Computed values

monoclinic hafnium oxide (space group P2$_1$/c), (Si$_\text{Hf}$–Sc$_\text{Hf}$) defect complex, charge -2, spin 1/2, about C1 symmetry, nucleus: Hf with 7 O at 2.03 to 2.25 Å, 3.44 Å from the atom with the most spin
functional: r²SCAN on HSE06 geometries
remark: the isotropic part lacks core polarization
¹⁷⁷Hf isotropic hyperfine parameter a$_{iso}$: 13.6 MHz
dipolar ¹⁷⁷Hf hyperfine coupling constant T (A∥ = a$_{iso}$ + 2T): 0.86 MHz